Computed values

rev-vdW-DF2//r2SCAN+rVV10 predicts that the reaction MoCl5 → MoCl4* + Cl* at a full inhibitor layer of benzenethiol (bound by PhSH → C6H5* + S* + ½ H2; 2.0 per nm²), less one molecule per cell, on bare Mo(110) (1.54 nm² cell) (remark: not checked against measurements; other bonds change too) has a reaction energy to the adsorbed products, relative to the separated reactants of -6.66 eV. rev-vdW-DF2//r2SCAN+rVV10 gives the reaction Ru(EtCp)* + H2 → RuH* + EtCpH on methylated amorphous SiO2 (a model of SiOCH), with 2.8 Si-CH3 and 1.4 OH per nm², carrying the product of O-H* + Ru(EtCp)(dmpd) → O-Ru(EtCp)* + Hdmpd (1.45 nm² cell) (remark: not checked against measurements; one patch of a glass that a learned potential made; the precursor's own reaction is doubtful; the slab may have a lower form) a ΔEr for non-interacting reactants going to non-interacting products, with the surface annealed of 3.27 eV. rev-vdW-DF2 gives the reaction CH3OH* → CH2OH* + H* on Ru(0001) precovered with 1.3 (EtCp) per nm² (1.59 nm² cell) (remark: not checked against measurements) a ΔE_rxn (species adsorbed separately) of -0.24 eV. rev-vdW-DF2 predicts that the reaction Ir(CH2CHCCH2)(Cp)* → Ir(Cp)* + CH2CHCCH2* on Ir(211) (remark: this method puts whole depositions too far uphill) has a ΔE_rxn (species adsorbed separately) of -0.36 eV.